{"compound": "trigonal CdZrN2", "space_group": "P3m1", "method": "r2SCAN meta-GGA", "mean electron effective mass [m_e]": 0.28}
{"compound": "MgAg6Al", "space_group": "P4/mmm", "method": "SevenNet-l3i5 (machine-learned potential)", "lowest optical phonon at the zone centre (negative if imaginary) [cm⁻¹]": 41.54}
{"compound": "orthorhombic MnOs6Ga6", "space_group": "Immm", "method": "r2SCAN meta-GGA", "density [g/cm³]": 13.09, "mean distance to the nearest neighbour [Å]": 2.610, "lattice constant a [Å]": 5.308, "lattice constant b [Å]": 8.360, "lattice constant c [Å]": 9.230, "mean distance from the Os site to its 10 nearest neighbours [Å]": 2.657}
{"compound": "tetragonal Ti4Ir2Co4NiPtAl4", "space_group": "I-42m", "system": "uniaxially strained by +1% along [001]", "method": "r2SCAN meta-GGA", "net magnetic moment [μB/atom]": 0.37}
{"compound": "Hg2Sn2S3Te", "space_group": "Cm", "method": "DFT-LDA", "remark": "doubtful: it includes the strain energy of another functional's geometry", "formation energy [eV/atom]": -0.31}
{"compound": "PtBr2", "space_group": "Pa-3", "system": "on the lattice of PdBr2", "method": "DFT-LDA", "Poisson's ratio (Hill average)": 0.440, "longitudinal speed of sound in a polycrystal [km/s]": 3.674, "transverse speed of sound in a polycrystal [km/s]": 1.203, "elastic Debye temperature [K]": 147.5}
{"compound": "trigonal HfMoS2Te2", "space_group": "P3m1", "method": "SCAN", "density of states within about 0.2 eV of the Fermi level [states/eV per atom]": 0.293}
{"compound": "rhombohedral Ga4BAs4Sb", "space_group": "R3m", "method": "v2-sregTM", "density of states within about 0.2 eV of the Fermi level [states/eV per atom]": 0.046}
{"compound": "rhombohedral Pb4Si3", "space_group": "R3m", "system": "same cell size and shape as Sn4Si3", "method": "DFT-LDA", "calculated band gap [eV]": 0.00}
{"compound": "trigonal HfMnCrO6", "space_group": "P312", "method": "SCAN+rVV10", "density of states within about 0.2 eV of the Fermi level [states/eV per atom]": 0.358, "spin polarisation near the Fermi level [%]": 100, "largest spin moment on one atom [μB]": 2.720}
{"compound": "trigonal Ni2AgAl3", "space_group": "P3m1", "method": "DFT (PBEsol)", "lowest optical phonon at the zone centre (negative if imaginary) [cm⁻¹]": 57.75}
{"compound": "monoclinic LiFeBr2I2", "space_group": "C2", "system": "+1.5% (001) biaxial strain, out-of-plane dimension fixed", "method": "vdW-DF2", "net magnetic moment [μB/atom]": 0.00}